Computed values

## AuCaLaPd (#38), (100) slab, terminated by a half-occupied layer of CaPd, with LaAu beneath
r2SCAN results
γ_surf: 1.0 J/m2